Simulation summary

According to PBEsol, HfNb6Mo5 (space group P4/mmm) has a net magnetization of 0.0 μB per atom.
At the r2SCAN level, orthorhombic ScCa2O3 (space group Immm) shows a compression modulus of 138 GPa.
At the r2SCAN level, rhombohedral HfKTe2 (space group R-3m) shows a crystal density of 6.32 g/cm^3, an energy above the convex hull of competing phases of 50 meV atom⁻¹, a cohesive energy per atom of 3.99 eV per atom and a D(EF) of 0.51 per eV per atom.
According to r2SCAN, the tetragonal Ti7La4Pb4O24(103) surface (space group I4/mmm) has a γ_surf of 1.0 J m-2.
At the phonons alone in r2SCAN, at 300 K level, orthorhombic AlZn2Cu6 (space group Cmmm) shows a conduction-electron mean free path at 300 K calculated with r2SCAN plus any correction for spin-orbit interaction of 19.3 nm and a ρph(300 K) of 4.24 μΩ-cm.
According to r2SCAN, BaSr2Hf6N9 (space group P-3m1) has a reflectance contrast between polarisations at 633 nm of 13 points, a mean imaginary relative permittivity ε″ due to interband transitions in the 800–2500 nm range of 4.6, a mean absorption cross section per unit volume of a small sphere in water at wavelengths from 700 to 1350 nm of 31.3 μm² per μm³ and a mean absorption cross section per unit volume of a small sphere in water at wavelengths from 400 to 700 nm of 9.0 μm² per μm³.
According to r2SCAN+rVV10, orthorhombic YGeTe3 (space group Cmc2_1) has a calculated band gap of 0.9 eV.
At the PBEsol level, the orthorhombic Fr2GeO3(041) surface (space group Cmce) shows a γ_surf of 0.2 J m-2.